DFT results

We ran DFT (r2SCAN) on Re at the Cu/TaN coincidence phase boundary, (111) plane of Cu against the Ta-terminated (0001) plane of WC-type TaN (one solute atom per 0.66 nm², matched at 4:3 surface cells, rotated by 30°, TaN strained by -0.6% and -0.6%) (remark: not checked against measurements; an idealized interface, with no sites tried inside the TaN; the host has moments that may be an artifact; the conductor would break within itself first) and found that its free-surface segregation energy from a substitutional site in bulk Cu (negative if bound) (solute on the Cu fracture surface) is 0.09 eV.
When Fe at the Σ11 (113)[1-10] symmetric tilt grain boundary in fcc Cu (one solute atom per 0.85 nm²) is calculated with DFT (r2SCAN) (remark: not checked against measurements), the free-surface segregation energy from a substitutional site in bulk Cu (negative if bound) (solute at its most stable site on either fracture surface) is -0.08 eV.
We ran r2SCAN+rVV10 on S at the coincidence interface of Cu(111) with two sheets of 2H-MoS2 (one solute atom per 1.04 nm², matched at 19:12 surface cells, rotated by 6.6°, MoS2 strained by -0.2% and -0.2%) (remark: not checked against measurements; an idealized interface, with no sites tried inside the MoS2; includes a transfer of charge that parted faces wouldn't have) and found that its free-surface segregation energy from a substitutional site in bulk Cu (negative if bound) (solute on the MoS2 fracture surface) is 0.51 eV.
We ran DFT (r2SCAN) on S at the coincidence-site interface formed by joining Cu(111) to Mo(110) (one solute atom per 1.11 nm², matched at 10:8 surface cells, rotated by 5.3°, Mo strained by 0.3% and -1.7%) (remark: not checked against measurements; an idealized interface, with no sites tried inside the Mo; the conductor would break within itself first) and found that its free-surface segregation energy from a substitutional site in bulk Cu (negative if bound) (solute on the Mo fracture surface) is -3.96 eV.
When iron at the coincidence-lattice interface of copper (111) with the titanium-terminated (111) face of TiN (one solute atom per 0.66 nm², matched at 4:3 surface cells, rotated by 30°, TiN strained by -2.4% and -2.4%) is calculated with DFT (r2SCAN) (remark: not checked against measurements; an idealized interface, with no sites tried inside the TiN; the conductor would break within itself first), the free-surface segregation energy from a substitutional site in bulk Cu (negative if bound) (solute on the Cu fracture surface) is -0.01 eV.
We ran DFT (r2SCAN) on Re at the coincidence interface of Cu(111) with bcc Ta(110) (one solute atom per 0.78 nm², matched at 14:10 surface cells, rotated by 10.2°, Ta strained by 3.1% and -2.7%) (remark: not checked against measurements; an idealized interface, with no sites tried inside the Ta; the conductor would break within itself first) and found that its free-surface segregation energy from a substitutional site in bulk Cu (negative if bound) (solute on the Cu fracture surface) is 0.02 eV.
When Rh segregant at the coincidence interface between Cu(111) and β-Si3N4(0001) (one solute atom per 0.50 nm², matched at 9:1 surface cells, rotated by 0°, Si3N4 strained by -0.3% and -0.3%) is calculated with DFT (r2SCAN) (remark: not checked against measurements; an idealized interface, with no sites tried inside the Si3N4; the conductor would break within itself first; the fracture surfaces are metastable), the free-surface segregation energy from a substitutional site in bulk Cu (negative if bound) (solute on the Cu fracture surface) is 0.07 eV.
We ran DFT (r2SCAN) on S at the coincidence-site interface formed by joining Cu(111) to W(110) (one solute atom per 1.11 nm², matched at 10:8 surface cells, rotated by 5.3°, W strained by -0.3% and -2.3%) (remark: not checked against measurements; an idealized interface, with no sites tried inside the W; the conductor would break within itself first) and found that its free-surface segregation energy from a substitutional site in bulk Cu (negative if bound) (solute on the Cu fracture surface) is -2.24 eV.